First-principles data

interstitial O in amorphous In-Ga-Zn oxide (In:Ga:Zn = 4:2:3), at a site where it rests at charge 0 as a peroxide ion, with O bonded to Ga at 1.92 Å, Zn at 2.08 Å, and O bonded to Zn at 1.94 Å, Zn at 1.99 Å
functional: HSE06
remark: a learned potential made the glass; not checked against measurements, and a related check on crystals missed; a single hole may be bound too weakly; one site in one model
(0/−) level's depth below the conduction band minimum: 0.41 eV
(−/2−) level's depth below the conduction band minimum: 1.19 eV
(0/−) level relative to the valence band maximum: 1.83 eV
(−/2−) level relative to the valence band maximum: 1.05 eV